Calculated properties

When gaseous tBuOH (name: tert-butanol) is calculated with binary-encounter-Bethe (BEB) theory on G0W0 levels//ωB97X-D3(BJ) (remark: not checked against measurements), the ionization rate constant Kiz for Maxwellian electrons at Te = 2 eV is 1.7e-16 m³/s, the ionization rate constant Kiz for Maxwellian electrons at Te = 3 eV is 1.8e-15 m³/s, the ionization rate constant Kiz for Maxwellian electrons at Te = 5 eV is 1.4e-14 m³/s and the ionization rate constant Kiz for Maxwellian electrons at Te = 10 eV is 8.4e-14 m³/s. When the complex formed by F incorporated on the O sublattice and Ba incorporated on the Hf sublattice (F_{O}–Ba_{Hf}) in m-HfO2 (3-fold Hf-coordinated O site, mean distance 2.08 Å, total magnetic moment 0 μB for q = +1 and 1 μB for q = 0) is calculated with HISS (remark: a lower electronic state was found; one charge is never the lowest (negative U); such values missed their lab check), the vertical emission energy for recombination of a conduction band electron with the defect in charge state +1 is 0.10 eV. When an oxygen vacancy close to the Si(001)–SiO2 interface in structural model 3 (2.0 Å into the amorphous SiO2 from interface 1, total charge +1, reaction: among the atoms of Si-H-Si, a step that breaks Si-H and forms Si-Si and O-H) is calculated with DFT-r2SCAN (remark: one path at one site in one model; a more direct path may be much lower; the products have a lower arrangement; not checked against measurements), the barrier height for the reverse reaction is 1.66 eV. When zb-GaN:Sr,Ge with Sr on 16.7% and Ge on 16.7% of cation sites (fully relaxed, single Ga32Sr8Ge8N48 SQS) is calculated with DFT (LDA) (remark: not checked against measurements), the energy above the wurtzite phase is 39.7 meV per formula unit. We ran DFT-HSE06 on interstitial H near the GeO2/Ge(110) interface (5.6 Å inside a-GeO2 from interface 2, O coordination number 1 (q = +1) and 1 (q = -1)) (remark: one site in one model; a metastable level; its rebonding leaves an atom further out short of a bond; the H stays a proton, with its electrons on the stack's own atoms; this method missed its lab check) and found that its mass-weighted structural difference between the equilibrium geometries in charge states 0 and -1 is 4.3 amu^½ Å. When substitutional Nb at the Ir site 0.8 Å below the Si-terminated IrSi(011) surface (b < a < c setting) is calculated with BEEF-vdW on rescaled rev-vdW-DF2 geometries (remark: the same calculation in rev-vdW-DF2 missed its lab check on pure metals), the E_f(Nb_Ir) with respect to solid Nb and Ir is 1.04 eV and the solute segregation energy (zero at the corresponding site 3.5 Å deep, negative where this site is more stable) is 0.25 eV. When an O atom (bonded to O, and to As of the surface) of intact adsorbed O3 on clean GaAs(110) (adsorbate coverage of 0.74 per nm²) is calculated with r2SCAN on r2SCAN+rVV10 geometries (remark: at best metastable, as a reacted form is lower; a bond of the surface opens), the Bader effective charge of oxygen in the ground state is -0.51 e. We ran HSE06-D3(BJ)//r2SCAN+rVV10 on the etch step *TiCl2 + HCl(g) → *TiCl2-Cl + H (on 1 O), where Cl is shared with Ti (HCl splitting its H-Cl bond) on chlorinated (110) face of rutile-phase TiO2 carrying 2.6 terminally bound and 2.6 bridge-bonded chlorine atoms per nm² (1.15 nm² cell, site where one titanium atom initially has bonds of 1.83, 1.84, 1.96 and 2.01 Å to oxygen and 2.47 and 2.50 Å to chlorine) (remark: not checked against measurements; a higher saddle may lie on the way; includes the strain of a crowded layer; sensitive to the slab's thickness; the saddle covers only a later part of the step) and found that its ΔE‡ relative to the adsorbed state is 1.36 eV, its transition state energy with respect to the separated reactants is 0.67 eV and its overall barrier (largest rise from any state to a later one) is 1.36 eV. When interstitial Cu (Cu_{i}) in cassiterite (SnO2) (q = +2, S = 1/2, no electron-phonon scattering, defect density 1e20 cm⁻³, orientational average) is calculated with r2SCAN + T-matrix and Boltzmann transport (remark: this method missed its lab check on dopants that give free carriers; the defect's scattering is probably a little low; leaves out scattering by the defect's spin or reorientation), the phonon thermal conductivity at 300 K with mean free paths limited to 20 nm by boundary scattering is 9.26 W/(m K), the phonon thermal conductivity at 300 K with mean free paths limited to 100 nm by boundary scattering is 15.3 W/(m K) and the phonon thermal conductivity at 300 K with mean free paths limited to 1000 nm by boundary scattering is 22.8 W/(m K). When platinum impurity atoms dissolved in Mo3Si (space group Pm-3n) (rich limits from the elemental reference phases or the onset of spontaneous vacancy formation, neglecting secondary compound phases) is calculated with RPBE on r2SCAN geometries (remark: the same calculation in r2SCAN missed its lab check; this route is in doubt), the Mo-rich equilibrium activation enthalpy of diffusion via V_Mo, with its most stable site as the zero of energy is 5.26 eV and the equilibrium activation energy Q for diffusion via Mo vacancies in the Si-rich limit, measured from its lowest-energy site is 3.22 eV. We ran DFT-HSE06 on the complex formed by the O vacancy and Hf incorporated on the Ga sublattice (V_{O}–Hf_{Ga}) in β-Ga2O3 (6 O around the Ga site (mean 2.00 Å) and 3 Ga around the O site (mean 1.87 Å), M = 1 μ_B for charge +2, 0 μ_B for charge +1, charge +2 in its metastable form) (remark: one charge is never the lowest (negative U); the pair isn't bound at some charges; such values missed their lab check) and found that its spectral width of the emission at T = 0 K (e⁻ capture, initial q = +2) is 0.53 eV. We ran DFT-r2SCAN on an O vacancy holding one H (charge 0; as H on metal; the missing O was bonded to 2 In and 2 Zn; nearest metals In at 2.0 Å, Zn at 2.1 Å, Zn at 2.3 Å, In at 2.6 Å and Zn at 2.7 Å) in amorphous In-Zn oxide (In:Zn = 1:3) (remark: not checked against measurements; a learned potential made the glass; it may ionize in a larger cell; this form is never the stable one in HSE06) and found that its standard deviation of the full EPR spectrum due to In, Ga and H hyperfine splittings is 106.2 mT, its overall ESR hyperfine broadening from In, Ga and H nuclei (standard deviation σ, single dominant nucleus excluded) is 15.3 mT and its spin participation ratio (as a fraction of a cell of about 150 atoms) is 0.091. When the reaction O-SiMeCl2* + NH3 → O-SiMeCl(NH2)* + HCl (co-reactant's ligand exchange; following O-H* + SiMeCl3 → O-SiMeCl2* + HCl; the grafted Si is bonded to one O of the surface) on α-cristobalite SiO2(101) with 4.9 single silanols per nm² (1.63 nm² cell) is calculated with HSE06-D3(BJ)//r2SCAN+rVV10 (remark: r2SCAN+rVV10 missed its lab check on barriers), the transition-state energy above the adsorbed reactants is 0.75 eV, the TS energy relative to isolated reactants is 0.03 eV, the Eb,rev from an intermediate state is 0.50 eV and the maximum rise in energy from any state to a later one on the full reaction and desorption profile is 0.90 eV. When Ge–Ge bond oxidation in Ge(OH)F2-GeH3 (a germanium cluster model) by H2O2 in aqueous solution (with 3 extra water molecules treated explicitly, 1 mol L⁻¹ etchant, oxidation via a multistep mechanism) is calculated with PBE0-D3(BJ)/SMD//B3LYP-D4 (remark: this method missed its lab check; B3LYP-D4 and ωB97M-V disagree, so the saddle may be misplaced; a lower path may exist; ωB97M-V's barriers for Ge and SiGe are far above those from measured etch rates), the activation free energy at 25 °C (largest rise from the reactants or any earlier minimum) is 107.1 kJ mol⁻¹ and the log10 of the Eyring rate constant per bond (s⁻¹) at 25 °C and 1 M etchant is -6.0. We ran LAK on r2SCAN geometries on an O atom (bonded to 2 Ga and 2 Zn at 1.88 to 2.09 Å) in amorphous InGaZnO4 cooled from the melt at 3 K/ps (melt-quench model no. 6, without defects) (remark: such values missed their lab check; a learned potential made the glass) and found that its ¹⁷O C_Q is 1.72 MHz. When the complex formed by Si incorporated on the In sublattice and C incorporated on the P sublattice (Si_{In}–C_{P}) in zincblende InP (charge 0, atom: C with 1 Si at 1.87 Å and 3 In at 2.30 Å, part of the defect) is calculated with r2SCAN ΔSCF (remark: such values missed their lab check; one k-point can split like atoms by about 0.3 eV), the C 1s BE shift referenced to the carbon-on-phosphorus defect with charge -1 is 0.65 eV, the C 1s initial-state CLS vs. C_P (q = -1) is 0.52 eV and the final-state component of the C 1s CLS (vs. C_P with q = -1) is 0.13 eV. When an isolated Si adatom on a 1T-HfSe2 monolayer is calculated with r2SCAN+rVV10 (remark: not checked against measurements; may depend on the cell and k-mesh), the ΔE_ads from the free atom (negative = exothermic) is -2.298 eV. When the Si3H8* → SiH3SiH2* + SiH3* step on Si-terminated tetragonal-phase MoSi2(112) at a C6H6 pre-coverage of 1.8 nm⁻² (supercell area of 1.65 nm²) is calculated with RPBE//rev-vdW-DF2 (remark: only an estimate, as no saddle converged; the reactant is unbound in this method, so this means little), the barrier height from the adsorbed reactant to the transition state is 0.88 eV. We ran ωB97M-V//ωB97X-D3(BJ) on the gas-phase dissociative electron attachment e⁻ + Co(acac)(CO) → Co(CO) + acac⁻ (acac: acetylacetonato) (remark: not checked against measurements; spin-contaminated) and found that its reaction threshold energy from thermochemistry at 0 K is 1.80 eV. We ran DFT-r2SCAN on an O vacancy in amorphous In-Sc oxide (In:Sc = 5:1) (mean over sites, Fermi level at the conduction band minimum, against ½O2) (remark: a learned potential made the glass; not checked against measurements; at some sites another trap is over 1 eV lower) and found that its formation energy in charge state 0 is 3.83 eV. We ran DFT-HSE06 on a normal Si-O bond in the near-interface region of the Si4O5N2/Si(001) stack (1.4 Å into the amorphous Si4O5N2 from interface 1, total charge 0, reaction: among the atoms of Si-O + H2, a step that breaks H-H and forms Si-H and O-H) (remark: one path at one site in one model; a more direct path may be much lower; not checked against measurements) and found that its forward reaction barrier is 2.75 eV. We ran PBEsol on r2SCAN+rVV10 geometries on (001)-oriented polar orthorhombic Hf0.5Zr0.5O2 (space group Pca2_1) between short-circuited tantalum-terminated TaN(111) electrodes (8 cation planes thick, ordered alloy, rock-salt TaN strained to fit the film, abrupt single-domain model, polarization counted from cubic fluorite, with 1/2 O removed and 1/2 F added for each outermost cation at its top interface) (remark: not checked against measurements; an electrode reconstructed; such voltages were far off in lab checks, mostly with the wrong sign) and found that its built-in potential at zero displacement field (top minus bottom electron barrier) is 0.05 V. We ran r2SCAN+rVV10//rev-vdW-DF2 on the splitting of surface-bound Co(CH2CHCH2)(CO)3 into surface-bound Co(CH2CHCH)(CO)3 and H on the Co/Si-terminated (100) face of CoSi already carrying 6.4 adsorbed chlorine atoms per square nanometer (supercell area of 1.56 nm²) (remark: the same calculation in rev-vdW-DF2 missed its lab check on clean surfaces' barriers; the barrier may be too high, as the path starts above the reactants' lowest state; the surface itself rearranges; the layer rearranges into a higher form than its reference, and a lower one may exist; any barrier to entering the layer is left out; the slab's lower magnetic state isn't used) and found that its transition-state level on the energy profile, with the gas-phase reactant as zero is -0.06 eV. When a short-circuited metal-ferroelectric-metal stack of orthorhombic Pca2_1 Hf0.5Zr0.5O2(001) with SrO-terminated SrVO3(001) on both sides (8 cation planes thick, ordered alloy, cubic perovskite SrVO3 strained to fit the film, abrupt single-domain model, polarization counted from cubic fluorite) is calculated with PBEsol on r2SCAN+rVV10 geometries (remark: the same calculation in r2SCAN+rVV10 missed its lab check; the electrode is strained by up to 6.8%; sensitive to spin; includes any change in the interface's bonding), the Φn(P away from electrode) − Φn(P toward electrode) is -0.73 eV. We ran rev-vdW-DF2 on IrCp(CO)2 adsorbed on Ir(211) precovered with 5.5 H per nm² (supercell area of 1.82 nm²) (remark: an adsorbate's ring lies on the surface, and has nearly left its metal) and found that its d_min(Ir_ads-Ir_surf) is 2.67 Å, its smallest bond length between C of the adsorbate and Ir of the surface is 2.03 Å, its longest C–C bond in the adsorbed species is 1.52 Å, its maximum Ir–C bond distance in the adsorbate is 2.26 Å and its maximum C–O bond distance in the adsorbate is 1.18 Å. When an O atom (bonded to 1 In, 2 Ga and 1 Zn; 2.97 Å from the defect) at an O vacancy with one H 3.4 Å away (charge -1; as H on metal; the missing O was bonded to 1 In, 1 Ga and 2 Zn; the metals nearest to the vacant site are In at 1.4 Å, In at 2.1 Å, In at 2.1 Å, Zn at 3.0 Å and Ga at 3.4 Å) in non-crystalline In–Ga–Zn oxide with [In]:[Ga]:[Zn] = 4:2:3 is calculated with HSE06 on r2SCAN geometries (remark: such values missed their lab check; a learned potential made the glass; metals trap two of the electrons, and in HSE06 such forms are almost never as stable as charge +1), the ¹⁷O C_Q is 2.89 MHz. When a free-standing 0.36 nm thick (110) film of Al2Sc (space group Fd-3m) (3 atomic layers, both faces Al-terminated) is calculated with DFT-r2SCAN (remark: this method missed its lab check on elements' work functions; magnetic here, unlike the bulk, perhaps spuriously), the work function is 4.43 eV. When stepped Mo(321) with one Mo atom at a depth of 4.0 Å replaced by H (H displaced to one side of the vacant site, energy includes forming the vacancy) is calculated with RPBE on rescaled rev-vdW-DF2 geometries (remark: the same calculation in rev-vdW-DF2 missed its lab check on pure metals), the ΔE_sub for H replacing Mo, gas-phase ½ H2 and solid Mo references is 2.53 eV. We ran DFT-r2SCAN on a Zn atom (bonded to 4 O; 2.73 Å from the defect) at an O vacancy holding one H (charge +1; as H on metal; the missing O was bonded to 2 In and 2 Zn; nearest metals Zn at 1.9 Å, In at 2.1 Å, In at 2.2 Å, Zn at 2.7 Å and Zn at 3.4 Å) in amorphous indium zinc oxide with an atomic In:Zn ratio of 1:2 (remark: not checked against measurements; a learned potential made the glass; includes a lasting rearrangement of the glass; without the cell's charged background, about 0.2 eV higher per unit of positive charge; with the core hole its sign may differ) and found that its initial-state Zn 1s core-level binding energy shift relative to the Zn average in the defect-free film is 0.08 eV and its ΔEB(Zn 1s, initial state) with respect to the same site in the defect-free cell is 0.07 eV. We ran HISS on Hf on Si's site near the interface of Hf0.5Zr0.5O2/SiO2 on Si(001) (2.5 Å into the amorphous SiO2 from interface 2, the first interface of SiO2 with Hf0.5Zr0.5O2, at a site bonded to 4 O, Fermi level at the VBM of Si, against hcp Hf and Si) (remark: one site in one model; not converged with the cell's size; a hybrid's energy for a metal is a doubtful reference; not checked against measurements) and found that its defect formation energy in charge state 0 is -0.77 eV. We ran r2SCAN+rVV10 on a surface Zr atom (bonded to 6 O, and to F of the adsorbate; 0.8 Å below the adsorbate-free surface's top heavy atom) beside intact adsorbed HF on bare monoclinic ZrO2(-111) (coverage 0.75 per nm²) (remark: at best metastable, as a reacted form is lower) and found that its shortest Zr–O bond is 1.98 Å, its d_max(Zr–O) is 2.31 Å and its Zr–F bond length to the adsorbate is 2.45 Å. When a complex of one arsenic vacancy and 2 hydrogen atoms near the interface of Al2O3 on the cation-terminated In0.5Ga0.5As(001) surface (2.0 Å below interface 1 on the In0.5Ga0.5As side, top Al2O3/cation-terminated In0.5Ga0.5As(001) interface) is calculated with DFT-HSE06 (remark: one site in one model; the passivant doesn't stay bonded at the defect; its depth differs with its charge; this method missed its lab check), the 115In isotropic hyperfine interaction at the main spin-bearing atom, charge state +4 is 5778.9 MHz.